Calculated properties

MACE-MPA-0 (machine-learned potential) gives Sc2HfO (P63/mmc) a bulk modulus of 119 GPa.
PET-OMat-S (machine-learned potential) gives KAuH3 (I4/mmm) a volume of 15.2 Å³/atom.
PET-OMat-S (machine-learned potential) predicts that CaCdPH (P63mc) (-1% (0001) biaxial strain) has a volume of 19.1 Å³/atom.
MACE-MPA-0 (machine-learned potential) gives RhCo3Al4 (P4/mmm) (+2.25% axial strain along [001] at fixed cross-section) an energy relative to the unstrained cell of 5.237 meV/atom and a uniaxial stress, positive in tension of 5.959 GPa.